According to r2SCAN+rVV10, AlGeTe3 (P-31m, No. 162) has an in-plane (ab) hole effective mass of 0.40 mₑ and a mh* (∥ c) of 1.4 mₑ. At the r2SCAN+rVV10 level, K2ZnTiSe4 (I-4, No. 82) shows an in-plane (ab) hole effective mass of 1.8 mₑ and a mh* (∥ c) of 2.5 mₑ. According to r2SCAN+rVV10, Ni2(dobdc) (C8H2Ni2O6) has an in-plane (ab) hole effective mass of 36 mₑ. At the r2SCAN+U+rVV10 level, NaCd2MnBr8 (P2/m, No. 10) shows an effective hole mass along a direction tilted 17° from the normal to the b–c plane of 2.6 mₑ, a mh* (17° from c) of 6.8 mₑ and a mh* (∥ b) of 10 mₑ. According to r²SCAN, Na3MgIr2O6 (C2/m, No. 12) has a mh* (∥ b) of 8.2 mₑ, a hole effective mass mh* at 10° from [100] of 11 mₑ and an effective mass of holes at 10° to the ab-plane normal of 42 mₑ. At the r2SCAN+rVV10 level, K2Sn2Se5 (C2/c) shows a mh* (17° from c) of 0.55 mₑ, a mh* (∥ b) of 2.5 mₑ and an effective hole mass along a direction tilted 17° from the normal to the b–c plane of 2.8 mₑ. At the r2SCAN+rVV10 level, C4H8MgN2O8S (P-1, No. 2) shows a hole mass along an axis tilted 7° from [110] of 5.0 mₑ and a hole mass along an axis tilted 8° from [1−10] of 18 mₑ. According to r2SCAN+rVV10, Ag3Hg2In3Te8 (P-4, No. 81) has an in-plane (ab) hole effective mass of 0.49 mₑ and a mh* (∥ c) of 0.43 mₑ. According to r2SCAN+U, MnFeCrO4 (P4122, No. 91) has an in-plane (ab) hole effective mass of 8.1 mₑ and a mh* (∥ c) of 3.3 mₑ. According to r2SCAN+rVV10, C13H13N (P21, No. 4) has a mh* along [10−1] of 5.8 mₑ, a mh* (∥ b) of 8.1 mₑ and a hole mass along an axis tilted 6° from [101] of 8.1 mₑ. According to r2SCAN+U+rVV10, LiAgFeBr5 (C2/c, No. 15) has a hole mass along an axis tilted 5° from [101] of 1.9 mₑ, a mh* (∥ b) of 8.1 mₑ and a hole mass along an axis tilted 2° from [10−1] of 9.8 mₑ. At the r2SCAN+U+rVV10 level, Na3MoBr7 (Cm) shows a mh* (∥ b) of 12 mₑ and a mh* (26° from c) of 16 mₑ. At the r2SCAN+U level, CaLa2Fe3O9 (Pnma) shows a hole eff. mass (a direction) of 0.70 mₑ, a mh* (∥ c) of 0.82 mₑ and a mh* (∥ b) of 28 mₑ. According to r2SCAN+rVV10, C9H6N6 (P-1) has a mh* (11° from b*) of 0.99 mₑ, a hole mass along an axis tilted 21° from [101] of 2.5 mₑ and a hole mass along an axis tilted 7° from [10−1] of 5.6 mₑ. At the r2SCAN+rVV10 level, CsK2BS3 (Pmmn) shows a hole eff. mass (a direction) of 1.2 mₑ, a mh* (∥ c) of 1.5 mₑ and a mh* (∥ b) of 4.2 mₑ. According to r²SCAN, KAgY2F8 (Pmmm) has a mh* (∥ b) of 4.5 mₑ and a hole eff. mass (a direction) of 46 mₑ. According to r2SCAN+rVV10, C4H4O3N2 (P-1, No. 2) has an effective mass of holes at 13° to the b-axis of 3.1 mₑ, a hole mass along an axis tilted 27° from [10−1] of 9.2 mₑ and a hole mass along an axis tilted 16° from [101] of 12 mₑ. At the r2SCAN+rVV10 level, CuZrF6·4H2O (P21/c, No. 14) shows a mh* along [101] of 1.8 mₑ. At the r²SCAN level, PbMgF6 (R-3, No. 148) shows an in-plane (ab) hole effective mass of 8.8 mₑ and a mh* (∥ c) of 10 mₑ. According to r2SCAN+rVV10, BaP3 (P21/c, No. 14) has a mh* (∥ b) of 0.89 mₑ, a hole effective mass mh* at 4° from [100] of 1.0 mₑ and an effective mass of holes at 4° to the ab-plane normal of 2.1 mₑ. At the r2SCAN+U+rVV10 level, Cs2GaTiCl6 (Immm, No. 71) shows a mh* (∥ c) of 15 mₑ, a hole eff. mass (a direction) of 31 mₑ and a mh* (∥ b) of 33 mₑ. According to r²SCAN, LiYb(CN2)2 (Pbcn, No. 60) has a mh* (∥ c) of 1.6 mₑ, a mh* (∥ b) of 1.9 mₑ and a hole eff. mass (a direction) of 1.9 mₑ. According to r2SCAN+U, Mn2PuO6 (Pnnm, No. 58) has a hole eff. mass (a direction) of 0.30 mₑ, a mh* (∥ b) of 1.3 mₑ and a mh* (∥ c) of 6.1 mₑ. According to r2SCAN+rVV10, KPtH2Cl8 (P-1, No. 2) has a hole effective mass mh* at 2° from [100] of 3.4 mₑ, a mh* (3° from b*) of 4.5 mₑ and an effective mass of holes at 2° to the ab-plane normal of 26 mₑ. At the r2SCAN+U level, Fr2Cu3NiF10 (P-1) shows a hole effective mass mh* at 14° from [100] of 4.6 mₑ and an effective mass of holes at 10° to the b-axis of 22 mₑ. At the r2SCAN+rVV10 level, CsLaIn2Cl6 (R3, No. 146) shows an in-plane (ab) hole effective mass of 3.7 mₑ and a mh* (∥ c) of 42 mₑ. According to r2SCAN+rVV10, KPrSiS4 (P21, No. 4) has a mh* (∥ b) of 0.37 mₑ, a hole effective mass mh* at 34° from [100] of 15 mₑ and an effective mass of holes at 34° to the ab-plane normal of 43 mₑ. According to r2SCAN+rVV10, La4N2Te2S (C2/m) has an effective hole mass along a direction tilted 7° from the normal to the b–c plane of 0.31 mₑ, a mh* (7° from c) of 0.88 mₑ and a mh* (∥ b) of 4.7 mₑ. According to r2SCAN+rVV10, C14H7Cl2FN2O3 (P-1, No. 2) has an effective mass of holes at 13° to the b-axis of 4.4 mₑ and an effective mass of holes at 14° to the ab-plane normal of 8.6 mₑ. At the r²SCAN level, CaBiGa2O6 (R3, No. 146) shows an in-plane (ab) hole effective mass of 4.8 mₑ and a mh* (∥ c) of 36 mₑ. According to r²SCAN, BiAuO3 (Pbcm, No. 57) has a mh* (∥ b) of 0.56 mₑ, a mh* (∥ c) of 1.0 mₑ and a hole eff. mass (a direction) of 2.5 mₑ. According to r2SCAN+U, Rb3Pb2CoF9 (P-3m1, No. 164) has an in-plane (ab) hole effective mass of 37 mₑ and a mh* (∥ c) of 16 mₑ.